Simulation summary

compound & space group & theory & calculated band gap [eV] \\
\hline
GaAlBN3 & P3m1 & HSE06@PBE & 4.16 \\
In3AlO6 & R32 & PBE & 1.84 \\
TaSi2CGe2 & Cm & PBE & 0.00 \\
SrCaZr2O6 & I-42m & LDA & 3.73 \\